First-principles data

PET-OMat-S (machine-learned potential) run on rhombohedral SeSn₃Te₂ (space group R32) finished: c11 = 22.54 GPa, c12 = 42.55 GPa, c13 = 27.78 GPa, c33 = 98.73 GPa, c44 = 12.87 GPa
MACE-MPA-0 (machine-learned potential) run on rhombohedral CdN₂Si (space group R3̄m), at the lattice parameters of CdCN₂ finished: c11 = 201.8 GPa, c12 = 138.7 GPa, c13 = 164.8 GPa, c33 = 250.9 GPa, c44 = -24.94 GPa
DFT-r2SCAN run on hexagonal CoMn₂Ni (space group P6̄m2) finished: c11 = 461.1 GPa, c12 = 252.7 GPa, c13 = 157.7 GPa, c33 = 548.6 GPa, VRH Poisson's ratio = 0.308, polycrystalline longitudinal elastic wave velocity vl = 7.051 km s⁻¹
SevenNet-0 (machine-learned potential) run on rhombohedral F₆IrLi (space group R3̄m) finished: c11 = -153.7 GPa, c12 = 223.3 GPa, c13 = 27.59 GPa, c33 = 47.18 GPa, c44 = -38.29 GPa
PET-OMat-S+D3(BJ) (machine-learned potential) run on rhombohedral AlGa₄N₆P (space group R3), at the lattice parameters of Ga₄AlBN₆ finished: c11 = 325.6 GPa, c12 = 136.4 GPa, c13 = 182.0 GPa, c33 = 432.9 GPa, c44 = -111.5 GPa
PET-MAD-S 1.6 (machine-learned potential) run on cubic AuRhSnTi (space group F4̄3m) (remark: doubtful: the cell is unstable against strain in DFT) finished: c11 = 158.8 GPa, c12 = 154.8 GPa, c44 = -90.37 GPa
DFT-PBEsol run on tetragonal LiNaTe₂Zn (space group I4̄m2) (remark: doubtful: the cell is unstable against strain in DFT) finished: c11 = 61.07 GPa, c12 = 6.55 GPa, c13 = 11.11 GPa, c33 = 54.61 GPa, c44 = -8.71 GPa
SevenNet-0 (machine-learned potential) run on cubic CdO₆SeSr₂ (space group Fm3̄m), at the lattice parameters of Ba₂CdSeO₆ finished: c11 = 140.4 GPa, c12 = 58.67 GPa, c44 = -7.19 GPa
DFT (LDA) run on CoAl2 (space group I4/mmm) (remark: doubtful: differences from other cells or methods may come from unequal k-meshes, smearings or other settings) finished: c11 = 200.8 GPa, c12 = 162.7 GPa, c13 = 124.8 GPa, c33 = 216.0 GPa, c44 = 153.1 GPa
DFT-r2SCAN run on tetragonal Al₄CuPt₅ (space group P4/mmm) (remark: doubtful: the cell is unstable against strain in DFT) finished: c11 = 198.5 GPa, c12 = 247.8 GPa, c13 = 145.0 GPa, c33 = 387.5 GPa, c44 = 82.80 GPa
DFT-PBEsol run on Mo5WRu4 (space group P4/mmm) (remark: doubtful: the cell is unstable against strain in DFT) finished: c11 = 237.9 GPa, c12 = 411.2 GPa, c13 = 221.2 GPa, c33 = 392.6 GPa, c44 = 108.4 GPa
SevenNet-l3i5 (machine-learned potential) run on cubic BPt₆V₂ (space group Fm3̄m) finished: c11 = 332.1 GPa, c12 = 192.9 GPa, c44 = -71.25 GPa